DFT results

Crystal & Case & Theory & Remark & Result \\
\hline
reaction Mo(PhEt)2* → Mo(cyclo[C(CHCH3)CHCHCHCHCH])(PhEt)* + H* on Mo(110) precovered with 4.6 CN per nm² & 1.75 nm² cell, PhEt: ethylbenzene & harmonic transition-state theory on RPBE//rev-vdW-DF2 & the reactant is unbound in this method, so this means little & log10 of the forward rate constant in s⁻¹ (200 °C) 6.5; log10 of the forward rate constant in s⁻¹ (300 °C) 7.6; log10 of the forward rate constant in s⁻¹ (400 °C) 8.4 \\
Ru(acac)3* + O* → Ru(CH3C(O)CHC(CH2)O)(acac)2* + OH* on Ru(0001) & acac: acetylacetonate & harmonic transition-state theory on r2SCAN+rVV10//rev-vdW-DF2 & the same calculation in rev-vdW-DF2 missed its lab check on barriers; an adsorbed state has a lower form, perhaps behind a barrier; the barrier may be too low, as DFT didn't follow the whole path & log10 of the forward rate constant in s⁻¹ (200 °C, per site at unit coverages) 1.0; log10 of the forward rate constant in s⁻¹ (300 °C, per site at unit coverages) 3.0; log10 of the forward rate constant in s⁻¹ (400 °C, per site at unit coverages) 4.5 \\